DFT results

Formula, Symmetry, Case, Theory, Remark, Result, measured
rock-salt MnO, "Fm-3m, #225", -, DFT (PBEsol), not the ground state, lattice parameter along the a axis 4.339 Å, "a = 4.43 Å (rock salt, powder, 293 K, paramagnetic)"
Cu, -, "substitutional Zn atom (Zn_Cu), 1 in 27", DFT (PBE), -, lattice parameter along the a axis 3.639 Å; avg. dopant–NN distance (12 neighbors) 2.584 Å; volume change per atom 0.587 %, -